LiBGeO4 (I-4, no. 82) by DFT (PBEsol) -> calculated bandgap energy 4.6 eV
VMoC (P3m1, no. 156) by r2SCAN meta-GGA -> bulk modulus K 260 GPa
zinc-blende InP (F-43m), +1.5% uniaxial strain along [001] by HSE06 hybrid DFT -> calculated direct band gap 1.427 eV; vs experiment: unstrained InP (F-43m): band gap = 1.3 eV (300 K)
Cd2SrSi2 (P-3m1, no. 164) by r2SCAN meta-GGA -> volume per atom 25 Å^3/atom